First-principles data

formula	space group	system	functional	remark	result
reaction 2/11 Co(s) + Zn(C2H5)2(g) → 1/11 Co2Zn11(s) + 3/2 C(s) + 5/2 CH4(g)	-	-	RPBE//rev-vdW-DF2	this method missed its lab check, putting depositions too far uphill	electronic reaction energy -1.93 eV; reaction free energy with each gas at 1 bar (200 °C) -2.69 eV; reaction free energy with each gas at 1 bar (300 °C) -2.83 eV; reaction free energy with each gas at 1 bar (400 °C) -2.96 eV
AlN(10-10), with one F on each top Al and one H on each top N	-	C atom (bonded to 3 H and N; one of 8 alike) of intact adsorbed Hf(NMe2)4, 1.08 nm⁻² coverage	PBEsol ΔSCF on r2SCAN+rVV10 geometries	not checked against measurements	core-level C 1s binding-energy shift (relative to C bonded to 3 H and N in gaseous Hf(NMe2)4, a mean over 8 such atoms) 0.43 eV
amorphous indium gallium zinc oxide with an atomic ratio of In:Ga:Zn = 2:3:1	-	O atom (bonded to 2 In and 1 Ga; 2.40 Å from the defect) at an O vacancy holding two H (charge 0; as two H on metals; the missing O was bonded to 2 In and 2 Ga; nearest metals Ga at 2.2 Å, In at 2.3 Å, In at 2.4 Å, Ga at 2.5 Å and In at 3.4 Å)	HSE06 on r2SCAN geometries	such values missed their lab check; a learned potential made the glass	quadrupole coupling C_Q of ¹⁷O 6.03 MHz
AlOs	#221	substitutional antimony impurity at the osmium site (SbOs), Δμ_i ≤ 0 and vacancy E_f ≥ 0 as the only bounds on the rich limits, no limits from other compounds	RPBE on r2SCAN geometries	not checked against measurements	solution energy (Os-rich, Sb from bulk Sb) 1.78 eV; solution energy (Al-rich, Sb from bulk Sb) 1.05 eV
bare (0001)-oriented slab of hexagonal La2O3	-	O atom (bonded to C; O-C 1.15 Å) of intact adsorbed Mo(CO)6, 0.83 nm⁻² coverage	r2SCAN ΔSCF on r2SCAN+rVV10 geometries	not checked against measurements; a bond of the surface opens; a little less sure, as it converged slowly	core-level O 1s binding-energy shift (relative to O bonded to C in gaseous hexacarbonylmolybdenum) -2.42 eV; final-state (screening) part of the O 1s shift (relative to O bonded to C in gaseous hexacarbonylmolybdenum) -1.05 eV
H3O⁺-assisted cleavage of the Zr–N bond in ZrF3-NH2 (a model cluster for the oxidized zirconium nitride surface) by HF in water	-	microsolvated by 3 additional H2O, c(preassociated etchant) = 1 mol/L, entering ligand first adds to the metal center	ωB97M-V/SMD//B3LYP-D4	this method missed its lab check; the metal has fewer neighbors than in many solids, so may react far more easily than its film; the metal may hold too few waters; ωB97M-V's barriers on metals are below measured ones	gas-phase electronic part of the Gibbs energy barrier at 25 °C 155.6 kJ/mol; continuum solvation part of the Gibbs energy barrier at 25 °C -106.2 kJ/mol; zero-point part of the Gibbs energy barrier at 25 °C -0.2 kJ/mol; thermal enthalpy part of the Gibbs energy barrier at 25 °C -2.1 kJ/mol; entropic (-TΔS) part of the Gibbs energy barrier at 25 °C 4.7 kJ/mol
hafnia	#29	complex formed by a substitutional strontium impurity at the hafnium site and a substitutional fluorine impurity at the oxygen site (SrHf–FO), charge 0, spin 1/2, on the O site with 3 Hf at a mean 2.10 Å, about C1 symmetry, nucleus: O with 1 O at 2.07 Å, 2 Hf at 2.08 Å and 1 Sr at 2.33 Å, with the most spin	r2SCAN on HSE06 geometries	this charge is never the stable one; the electron may be partly the host's own; in a test radical the isotropic part was over 25% off the all-electron value	isotropic ¹⁷O hyperfine coupling a -85.5 MHz; axial ¹⁷O hyperfine coupling b (A∥ = a + 2b) -91.1 MHz
the reaction WCl5(g) + 5/2 chd(g) → W(s) + 5/2 C6H6(g) + 5 HCl(g)	-	chd: 1,3-cyclohexadiene	r2SCAN+rVV10//rev-vdW-DF2	this method missed its lab check, putting depositions too far uphill	electronic reaction energy 0.44 eV; reaction free energy with each gas at 1 bar (200 °C) -2.41 eV; reaction free energy with each gas at 1 bar (300 °C) -2.89 eV; reaction free energy with each gas at 1 bar (400 °C) -3.39 eV
Fe in place of Ti at the 180° domain wall on (110) in tetragonal PbTiO3	-	with a and b clamped to SrTiO3, charge -1, defect at (0.5, 0.5, 0.5) of the non-polar parent's cell, one defect per 91 Å² of wall	r2SCAN+rVV10	not checked against measurements	barrier for the same area of wall without the defect 0.339 eV
Lu-doped polar orthorhombic Hf0.5Zr0.5O2 (Pca2₁) with Lu on 6.25% of cation sites and charge-compensating vacancies on 1.56% of O sites	-	(111) film, -2% biaxial strain, Hf15Zr15Lu2O63 SQS cell, homogeneous polarization switching via the tetragonal phase	r2SCAN+rVV10	this method missed its lab check; real films switch at far lower fields	intrinsic coercive field from the path's steepest slope (forward) 9.0 MV/cm; intrinsic coercive field from the path's steepest slope (backward) 8.7 MV/cm
amorphous indium zinc oxide with an atomic In:Zn ratio of 1:5	-	O atom (neighbours Zn at 1.91 Å (which has 4 O), Zn at 1.96 Å (3 O), Zn at 2.03 Å (4 O), In at 2.16 Å (5 O); 2.51 Å from the defect) at an O vacancy (charge 0; the missing O was bonded to 1 In and 3 Zn; nearest metals Zn at 1.7 Å, Zn at 1.7 Å, Zn at 1.7 Å, In at 2.5 Å and In at 3.4 Å)	HSE06 on r2SCAN geometries	such values missed their lab check; a learned potential made the glass	quadrupole coupling C_Q of ¹⁷O 2.06 MHz; field-gradient asymmetry η 0.85
intermediate of the gas-phase protolysis WH2Cp2 + PH3 → WH2(PH2)Cp + CpH	-	spin singlet, W-C retained and W-P formed, other reacting bonds absent	r2SCAN-D4//ωB97X-D3(BJ)	not checked against measurements	enthalpy at 298 K relative to the separated reactants 116.0 kJ/mol
RhF6(ads) → RhF5(ads) + F(ads) on Si-terminated RhSi(011), MnP structure with axes b < a < c, at an I precoverage of 7.6 nm⁻²	-	supercell area of 1.58 nm²	harmonic transition-state theory on r2SCAN+rVV10//rev-vdW-DF2	the same calculation in rev-vdW-DF2 missed its lab check on clean surfaces' barriers; the layer rearranges into a higher form than its reference, and a lower one may exist; any barrier to entering the layer is left out; may be too fast, as any rise to the separated fragments isn't counted	log10 of the reaction probability per collision from the gas (300 °C, if the layer doesn't block it) 0.0
Si2H6(ads) → SiH3SiH2(ads) + H(ads) on Ru(10-15) at an O precoverage of 8.9 nm⁻²	-	supercell area of 1.35 nm²	optB88-vdW//rev-vdW-DF2	the same calculation in rev-vdW-DF2 missed its lab check on clean surfaces' barriers; the layer rearranges into a higher form than its reference, and a lower one may exist; an adsorbate has partly split; an adsorbed state may be short-lived; the search may have missed a lower arrangement of the layer; the barrier may be too low, as DFT didn't follow the whole path	reverse activation barrier from the separately adsorbed products 0.99 eV
nitrided SiO2/4H-SiC (polar faces)	-	Si atom (bonded to 2 O at 1.64 to 1.66 Å, 1 C at 2.00 Å and 1 Si at 2.53 Å; 1.4 Å from the defect's centre; 1.3 Å into the amorphous SiO2 from the interface at the C face (000-1) of 4H-SiC) at an O vacancy (charge 0; 1.5 Å into the amorphous SiO2 from the interface at the C face (000-1) of 4H-SiC) in a stack	HSE06 ΔSCF	atoms' shifts narrowly missed their lab check; one small model of the interface; the frozen core made Si's shifts 12% too large in test molecules; includes this model's interface dipole	core-level Si 2p binding-energy shift (relative to the mean line inside the 4H-SiC without the defect) 1.57 eV
Zn7MgSe8	#216	copper in an interstitial position (Cu(i)), ordered phase of the alloy, optimal growth conditions for incorporation, Cu chemical potential 0 eV relative to its elemental reference	r2SCAN with HSE06 band edges	a lower state may be missing; not checked against measurements	formation energy with Fermi level at valence band top (charge +1) -0.03 eV; formation energy with Fermi level at valence band top (charge -1) 5.42 eV; formation energy with Fermi level in mid gap 1.22 eV